DFT results

Calculations on HfNbC in R3m (on the lattice of TiNbC) with SOGGA yield a density of states within about 0.2 eV of the Fermi level of 0.610 states/eV per atom, a mean Fermi velocity of 4.075 10⁵ m/s, a Drude plasma energy (mean over directions) of 5.051 eV, a Drude plasma energy (in the basal plane) of 4.872 eV, a Drude plasma energy (along c) of 5.391 eV and a resistivity times mean free path, ρλ (mean over directions) of 9.789 10⁻¹⁶ Ω m².